Q: What does DFT (PBEsol) give for Tl$_4$(CO$_3$)Cl$_2$ (Amm2)?
A: The calculated band gap is 1.88 eV.

Q: What does PBE+U linear response, mean field give for CuFeF6 (P21/c) (transition: Curie)?
A: The mean-field Curie temperature by linear response is 788 K.

Q: What does HSE06 hybrid DFT give for Li$_2$PdSb$_2$ (P2$_1$/c)?
A: The calculated least direct gap is 0.84 eV.

Task: estimate the r²SCAN+U result for Fe3RhF12 (R-3c).
Answer: formation energy -2.42 eV per atom